First-principles data

[DFT (r2SCAN)] HfN (Fm-3m, no. 225), at the lattice parameters of TiN: density of states N(E) averaged over approximately EF ± 0.2 eV = 0.238 states/eV per atom, mean carrier speed at the Fermi energy = 13.14 10⁵ m/s
[DFT (PBE)] Sn5C3Ge2 (I-4m2, no. 119), pressure: 3 GPa: density of states N(E) averaged over approximately EF ± 0.2 eV = 0.149 states/eV per atom